orthorhombic perovskite CdHfO3 | HSE06 | calculated Eg: 4.06 eV
ordered Mg0.2Cd0.8O (I4/mmm, no. 139) | HSE06 | calculated Eg: 1.17 eV